Computed values

InIrHf (P-62m), (10-10) surface plane, 8.8 Å film by HSEsol (remark: doubtful: it includes the strain energy of another functional's geometry) => γ<sub>surf</sub> 2.12 J/m²
KNO2 (P21/c), (001) surface, 10.1 Å film by HSE06 => γ<sub>surf</sub> 0.10 J/m²
Zr<sub>2</sub>BTe (P6<sub>3</sub>/mmc), (11-20) surface plane, 9.0 Å film by PET-MAD-S 1.6 (machine-learned potential) => γ<sub>surf</sub> 1.87 J/m²
Ni<sub>3</sub>Pt<sub>3</sub>Co (Imm2), (010) surface plane, 5.4 Å film by PBEsol => γ<sub>surf</sub> 2.45 J/m²
Sn<sub>2</sub>Al<sub>3</sub>RhLa<sub>3</sub> (P-62m), (10-10) surface plane, 12.9 Å film by optPBE-vdW (remark: doubtful: it includes the strain energy of another functional's geometry) => γ<sub>surf</sub> 0.89 J/m²
Ni3In (P63/mmc), (10-10) surface, 13.7 Å film by HSE06 (remark: doubtful: it includes the strain energy of another functional's geometry) => γ<sub>surf</sub> 1.07 J/m²
Ni<sub>2</sub>TmP<sub>2</sub> (I4/mmm), (100) surface plane, 3.8 Å film by MACE-MPA-0 (machine-learned potential) => γ<sub>surf</sub> 1.49 J/m²
Al<sub>4</sub>Co<sub>2</sub>Ir (R-3m), (0001) surface plane, 19.4 Å film by PET-OMat-S (machine-learned potential) => γ<sub>surf</sub> 1.62 J/m²
Y6In5Ga (Cmmm), (010) surface, 15.6 Å film by PET-OMat-S (machine-learned potential) => γ<sub>surf</sub> 0.82 J/m²
W<sub>2</sub>Nb<sub>5</sub> (I4/mmm), (100) surface plane, 6.4 Å film by HISS (remark: doubtful: it includes the strain energy of another functional's geometry) => γ<sub>surf</sub> 3.27 J/m²
V6Mo2Mn (C2/m), (010) surface, 4.3 Å film by MACE-MPA-0 (machine-learned potential) => γ<sub>surf</sub> 2.37 J/m²
Al<sub>5</sub>InAs<sub>6</sub> (C2), (100) surface plane, 6.1 Å film by PBEsol => γ<sub>surf</sub> 0.83 J/m²
B1 NpS, (001) surface plane, 8.1 Å film by PBEsol => γ<sub>surf</sub> 1.08 J/m²
Sc4GaGeC2 (P-6m2), (11-20) surface, 6.5 Å film by HSE06 (remark: doubtful: it includes the strain energy of another functional's geometry) => γ<sub>surf</sub> 1.46 J/m²
ScInSe2 (R3m), (11-20) surface, 9.6 Å film by HSE06 => γ<sub>surf</sub> 0.47 J/m²
BiCsSTe (R3m), (11-20) surface plane, 10.9 Å film by PBEsol => γ<sub>surf</sub> 0.33 J/m²
MoFePtNi (I-4m2), (100) surface, 3.6 Å film by PBEsol => γ<sub>surf</sub> 2.74 J/m²
Ga<sub>4</sub>CoRh<sub>2</sub>La (R-3m), (11-20) surface plane, 8.3 Å film by PBEsol => γ<sub>surf</sub> 1.49 J/m²
Zn<sub>2</sub>CdMg<sub>2</sub>Te<sub>5</sub> (I-4m2), (100) surface plane, 4.4 Å film by PET-OMAD-S (machine-learned potential) => γ<sub>surf</sub> 0.27 J/m²
Cu<sub>4</sub>Ni<sub>2</sub>Ca (I4/mmm), (101) surface plane, 11.3 Å film by LDA (remark: doubtful: it includes the strain energy of another functional's geometry) => γ<sub>surf</sub> 1.88 J/m²
Zn<sub>2</sub>CuIrBa<sub>4</sub> (P-6m2), (11-20) surface plane, 8.9 Å film by PET-OMat-S (machine-learned potential) => γ<sub>surf</sub> 0.37 J/m²
PdCo<sub>2</sub>Ti<sub>2</sub> (P4/mbm), (101) surface plane, 9.3 Å film by rev-vdW-DF2 (remark: doubtful: it includes the strain energy of another functional's geometry) => γ<sub>surf</sub> 2.38 J/m²
CsBr<sub>2</sub> (I4/mmm), (100) surface plane, 12.2 Å film by r²SCAN => γ<sub>surf</sub> 0.24 J/m²
Mo<sub>6</sub>Ta (R-3), (11-20) surface plane, 11.8 Å film by EAM (force field) => γ<sub>surf</sub> 2.35 J/m²
AlNi<sub>2</sub>Ti<sub>2</sub> (P4/mbm), (100) surface plane, 10.1 Å film by PET-OMat-S (machine-learned potential) => γ<sub>surf</sub> 2.18 J/m²
Sc2Ni6B (Fm-3m), (111) surface, 8.6 Å film by PBEsol => γ<sub>surf</sub> 1.86 J/m²
Sn<sub>2</sub>BaO<sub>3</sub> (Imma), (100) surface plane, 9.2 Å film by r²SCAN => γ<sub>surf</sub> 0.74 J/m²
Hf2RuPdBi2 (I-42d), (010) surface, 4.5 Å film by PET-OMat-S (machine-learned potential) => γ<sub>surf</sub> 1.07 J/m²
In<sub>3</sub>ZnBa (I4mm), (100) surface plane, 4.7 Å film by PBEsol+D3(BJ) (remark: doubtful: it includes the strain energy of another functional's geometry) => γ<sub>surf</sub> 0.98 J/m²
AlLiSe2 (Pna21), (010) facet, 12.4 Å thick film by optB88-vdW (remark: doubtful: it includes the strain energy of another functional's geometry) => γ<sub>surf</sub> 0.64 J/m²
Sn<sub>2</sub>Co (I4/mcm), (101) surface plane, 4.1 Å film by r²SCAN+rVV10 (remark: doubtful: it includes the strain energy of another functional's geometry) => γ<sub>surf</sub> 0.94 J/m²
PtFe<sub>5</sub> (R-3m), (11-20) surface plane, 5.8 Å film by HSE06 (remark: not the ground state; doubtful: it includes the strain energy of another functional's geometry) => γ<sub>surf</sub> 1.01 J/m²